Computed values

Task: estimate the r²SCAN+rVV10 result for a single W adatom on Al(111) with Ge in a quarter of its top layer (remark: the adatom is metastable, as it's lower once it enters or rearranges the surface; functionals disagree on its spin; the added element's arrangement is assumed).
Answer: energy change on exchange with a surface atom -3.793 eV

Q: What does PBEsol at r²SCAN's lattice give for the sulfur-nitrogen pair (S_P–N_P) in zinc-blende GaP (charge +1, Cs symmetry)?
A: The mean distance from N to 4 Ga neighbours (for the defect's N, 64-site cell, one k-point) is 2.060 Å.

Q: What does harmonic transition-state theory on RPBE//rev-vdW-DF2 give for Br atom transfer from adsorbed SiBr2CH3 to the Si-terminated Mo5Si3(110) surface, leaving SiBrCH3* (remark: the saddle is mainly another motion than the bond's breaking)?
A: The log10 of the forward rate constant in s⁻¹ (200 °C) is 11.6, the log10 of the forward rate constant in s⁻¹ (300 °C) is 11.8, the log10 of the forward rate constant in s⁻¹ (400 °C) is 11.9 and the log10 of the backward rate constant in s⁻¹ (300 °C, per site at unit coverages) is 3.2.

Task: estimate the RPBE-D3//r²SCAN+rVV10 result for MeOH adsorbed on bare anatase TiO2(001) (coverage 0.78 per nm², reacted: split into CH3O (on Ti) and H (on O), 1 O-H bond opened) (remark: the real surface's reconstruction is left out; the surface is metastable, as it has a lower form; other products may be lower).
Answer: reactive adsorption energy from the gas (negative if exothermic) -1.98 eV

Task: estimate the harmonic transition-state theory on optB88-vdW//rev-vdW-DF2 result for the bond-breaking step CH3CH2OH* → CH3CH2O* + hydrogen adatom on iridium (111) with a preadsorbed CO density of 7.8 nm⁻² (1.03 nm² cell) (remark: the same calculation in rev-vdW-DF2 missed its lab check on clean surfaces' barriers; the layer rearranges into a higher form than its reference, and a lower one may exist; any barrier to entering the layer is left out).
Answer: log10 of the reaction probability per collision from the gas (300 °C, if the layer doesn't block it) -5.0

Q: What does r²SCAN+rVV10 give for the band of the bend of OH bonded to Si (2 modes per cell) at the reacting site after the step O-MoCl4* + SiH4 → O-MoHCl3* + SiH3Cl (earlier: MoCl5 binds at O-H and loses Cl as HCl) on α-cristobalite SiO2(101) with 4.9 single silanols per nm² (1.6 nm² cell) (remark: such values missed their lab check in r2SCAN+rVV10; noisy force constants; the product may have lower forms)?
A: The harmonic wavenumber (intensity-weighted mean) is 868 cm-1.

Task: estimate the ωB97M-V/SMD//B3LYP-D4 result for the first transition state in the aqueous cleavage of the Sn-O bond of Sn(OH)3-OSi(OH)3 (a cluster model of a silicate of Sn) by H3PO4 (3 further explicit waters, etchant at 1 mol/L, a path on which the metal first binds the new group; at this point: Sn-O forms and H transfer).
Answer: Sn-O Wiberg bond order (bond to the leaving group) 0.59, intrinsic atomic orbital charge on the central Sn 1.99 e, intrinsic atomic orbital charge on the leaving O -1.03 e and Sn-O Wiberg bond order (forming bond) 0.07

Q: What does RPBE give for diffusion of the interstitial F along the Σ5 (210)[001] symmetric tilt grain boundary in CsCl-type NiAl (remark: not checked against measurements)?
A: The segregation energy from the same defect in bulk NiAl (negative if bound) is -1.90 eV.

Q: What does LC-ωPBE-D3(BJ)/SMD//B3LYP-D4 give for the reaction of HF in water that breaks the Si-O bond of Si(C2H5)(CH3)2-OSiH3 (cluster model of a silylated oxide or low-k film) (3 further explicit waters, etchant at 1 mol/L, direct path with no adduct) (remark: this method missed its lab check)?
A: The Gibbs energy of the reactant complex relative to the separated reactants (25 °C) is 25.7 kJ/mol, the Gibbs energy of the transition state relative to the separated reactants (Si-F forms, Si-O breaks and 4 H transfers, 25 °C) is 109.3 kJ/mol and the Gibbs energy of the product complex relative to the separated reactants (25 °C) is 23.0 kJ/mol.

Task: estimate the harmonic transition-state theory on optB88-vdW//rev-vdW-DF2 result for the reaction TiCpCl3* → TiCpCl2* + Cl* on Si-terminated C54-TiSi2(111) precovered with 17.6 Ti per nm² (1.36 nm² cell) (remark: the same calculation in rev-vdW-DF2 missed its lab check on clean surfaces' barriers; the program warned about an electronic state; an adsorbed state may be short-lived; it may split as it lands; may be too fast, as any rise to the separated fragments isn't counted).
Answer: log10 of the forward rate constant in s⁻¹ (200 °C) 11.6, log10 of the forward rate constant in s⁻¹ (300 °C) 11.8 and log10 of the forward rate constant in s⁻¹ (400 °C) 11.9

Task: estimate the B3LYP-D4/C-PCM result for the third transition state of the Si-Ge bond rupture mechanism in the wet etching of SiGe by aqueous NH2O⁻ (cluster model SiH(GeH3)2-GeH3) (3 further explicit waters, etchant at 1 mol/L, associative path; at this point: H transfer).
Answer: Si-Ge distance (bond to the leaving group) 4.679 Å and magnitude of the imaginary frequency 1295 cm-1

Q: What does r²SCAN on HSE06 geometries give for Hf on La's site next to interstitial H in hexagonal La2O3 in P-3m1 (charge -1, spin 1/2, about Cs symmetry, nucleus: O with 4 La at 2.32 to 2.41 Å, 2.41 Å from the atom with the most spin, mean of 2 alike) (remark: a lower, rearranged state exists; the cell is far too small for this state; in a test radical the isotropic part was over 25% off the all-electron value)?
A: The isotropic ¹⁷O hyperfine coupling a is -4.72 MHz and the axial ¹⁷O hyperfine coupling b (A∥ = a + 2b) is -4.25 MHz.

Q: What does rev-vdW-DF2 give for the reaction Mo(PhEt)2* → Mo(PhEt)* + PhEt* on Mo(110) precovered with 9.1 O per nm² (1.75 nm² cell, PhEt: ethylbenzene) (remark: this method missed its lab check on clean surfaces' barriers; the path may rise further; any barrier to entering the layer is left out; only an estimate, as no saddle converged)?
A: The energy of the transition state relative to the gas-phase reactant is -0.82 eV.

Task: estimate the HISS result for an O vacancy near the interface of an amorphous SiO2 layer on a MoS2 monolayer (4.5 Å into the amorphous SiO2 from interface 1, total charge 0, reaction: Si-Si + a free H atom → Si• + H-Si, or a bridge of H) (remark: one path at one site in one model; may include a change elsewhere in the stack; the start is hardly a minimum; not checked against measurements).
Answer: forward barrier 0.01 eV and reaction energy (final less initial state) -0.83 eV

Q: What does LAK on r²SCAN geometries give for an O atom (bonded to 1 In and 3 Zn; 2.78 Å from the defect) at interstitial H (charge -1; as a hydroxyl; nearest metals Zn at 2.3 Å, Zn at 2.4 Å, Ga at 2.7 Å, Zn at 2.9 Å and Ga at 3.0 Å) in amorphous oxide with a metal composition of In:Ga:Zn = 2:1:3 (remark: such values missed their lab check; a learned potential made the glass; it may ionize in a larger cell; metals trap two of the electrons, and in HSE06 such forms are almost never as stable as charge +1)?
A: The quadrupole coupling C_Q of ¹⁷O is 2.36 MHz.

Q: What does HSE06 on r²SCAN+rVV10 geometries give for La,Nb-codoped polar orthorhombic HfO2 (Pca2₁) with 6.25% La and 6.25% Nb on the cation sites ((001) film at 0% biaxial strain, one quasi-random Hf28La2Nb2O64 cell, uniform polarization reversal with oxygen crossing the cation planes, through Pbcm)?
A: The calculated band gap (at the transition state) is 4.7 eV.